Computed values

[r2SCAN] Ca1 Hg1 Sn1 (P6_3mc, No. 186): magnetization M = 0.00 Bohr magnetons per atom
[HSE06 with independent particles, at long wavelengths] Li3BiS3 (R-3): long-wavelength birefringence in the independent-particle approximation with HSE06 bands = 0.035, n(0) (HSE06, IPA) = 2.48
[the Bethe-Salpeter equation (on r2SCAN's bands)] Ag2 Ca1 O4 (I4_1/a, No. 88): BSE-calculated electron–hole binding energy of the lowest-lying spin-singlet exciton = 0.482 eV, singlet–triplet energy gap ΔEST = 287.2 meV, lowest bright exciton oscillator strength for optimally polarised light = 0.3 per nm³, total oscillator strength of the lowest bright exciton = 0.18 per nm³, energy difference ΔE between the first non-dark singlet state and the lowest singlet state = 317 meV, E(first bright exciton) − E(S1) = 317 meV
[r2SCAN+rVV10] AgGaTe2 (I-42d): ρ_calc = 5.96 g/cm3, energy above the convex hull of competing phases = -25 meV/atom, crystal binding energy relative to isolated atoms = 3.10 eV per atom [measured: density 6.05 g/cm³ (chalcopyrite, X-ray), cohesive energy 2.81 eV per atom (mass spectrometry)]
[r2SCAN] Ag1 Hf1 Rb1 Se3 (152) surface (Cmcm, No. 63): specific surface energy = 0.34 J/m2
[DD-r2SCANH with spin-orbit coupling] Al12 Cd1 O19 (P6_3/mmc, No. 194): DD-r²SCANH Eg(min. direct) − Eg(fundamental) = 0.00 eV
[HSE06] Gd3CuO6 (P-1): calculated Eg = 2.15 eV
[AMSET (on r2SCAN's bands)] PbFCl-type LaSeF, wavelength: 193, thickness: 2000, diameter: 50, bias: 3, gap: HSE06, bands: semilocal: μe in the photodiode = 31.6 cm²/(V s), hole mobility in the photodiode = 14.4 cm²/(V s)
[r2SCAN, from the optical spectrum] Ho4 Mn3 Ru1 Si4 (Pm, No. 6), wavelength: 555, thickness: 200: plasma frequency ωp of the free electrons = 1.55 eV
[HSE06] Nb2Se9 (P-1): calculated Eg = 1.48 eV
[crystal optics for second-harmonic generation (r2SCAN+rVV10's bands, shifted to HSE06's gap)] Sr2Bi4Ti5O18 (Aea2), wavelength: 1064: refractive-index anisotropy at 1064 nm = 0.066, shortest wavelength generated by phase-matched frequency doubling = 601 nm
[HSE06] Ag1 As1 In2 S2 (Cm, No. 8): calculated Eg^dir = 0.87 eV
[r2SCAN] Au2 Ba1 Sn2 (111) surface (P4/nmm, No. 129): specific surface energy = 0.68 J/m2
[HSE06] Ba5Nb4O15 (P-3m1): calculated Eg = 4.26 eV [measured: band gap 3.85 eV (layered perovskite)]
[r2SCAN] Al1 F5 Rb2 (P4/mmm, No. 123): formation enthalpy = -3.52 eV per atom
[phonons at Γ and the response to a field (r2SCAN+rVV10)] β-GaSe (P6_3/mmc, No. 194), temperature: 300, bands: hse06, carriers: holes, doping: 19: zero-frequency dielectric constant ε(0) given to AMSET = 8.9, effective phonon energy for polar optical scattering = 31 meV
[Boltzmann equation in the hybrid HSE06, with Sn's mass set to 47.9] O6 Se2 Sn1 (P2_1/c, No. 14), temperature: 300, grain: 50, mass of: Sn, mass: 47.9: relative coherence contribution to the lattice thermal conductivity at 300 K (BTE, HSE06, mass of one element modified) = 7.33 %, 4ph share of the total scattering rate of heat-carrying phonons at 300 K (HSE06 phonon BTE, mass substitution on one element) = 21.2 %, phonon mean free path at 50% cumulative lattice thermal conductivity at 300 K (BTE, HSE06, one element's mass changed) = 24.1 nm, κ_lat(300 K) along the a axis from the BTE with HSE06 force constants and mass substitution on one element = 5.64 W/m-K, b-axis lattice thermal conductivity κ_lat at 300 K with mass substitution on one element (HSE06, phonon BTE) = 3.30 W/m-K, c-axis κL at 300 K (HSE06, phonon BTE, one element's mass modified) = 4.75 W/m-K
[HSE06] Bi2 Ca1 Se4 (R-3m, No. 166): calculated Eg^dir = 1.50 eV
[Boltzmann equation in the hybrid HSE06] Al6 Ge5 (R-3c, No. 167): κC/(κP + κC) at 300 K (phonon BTE, HSE06) = 4.33 %, max-to-min anisotropy ratio of the phonon thermal conductivity at 300 K from HSE06 BTE calculations = 1.16, smallest eigenvalue of κ_lat (HSE06, phonon BTE, T = 300 K) = 6.07 W/m-K, mean phonon Γ/ω (HSE06, 300 K) = 2.0 %, directionally averaged HSE06 κL at 300 K = 6.39 W/m-K
[r2SCAN with the coupling to phonons] B1 C1 V2 (Cmcm, No. 63): Sommerfeld coefficient γ (r2SCAN, SOC-corrected where applicable) = 7.28 mJ/(mol K²)
[r2SCAN+U] Ge1 O4 V1 (I4_1md, No. 109): ρ_calc = 5.43 g/cm3, energy above the convex hull of competing phases = -1 meV/atom
[linear response in r2SCAN] ScO (Pmmn): EPC constant λ (r2SCAN, SOC-corrected where applicable) = 0.21
[r2SCAN with the coupling to phonons] N1 Ti1 V1 (P4/nmm, No. 129): Sommerfeld coefficient γ (r2SCAN, SOC-corrected where applicable) = 4.10 mJ/(mol K²)
[r2SCAN] Bi2 Pd2 Sr1 (P2_1/m, No. 11): shear modulus of elasticity = 16 GPa, E = 44 GPa